r2SCAN gives Y2SrO4 (Cmcm) (remark: without LO-TO splitting) a highest optical phonon frequency at Γ of 601 1/cm.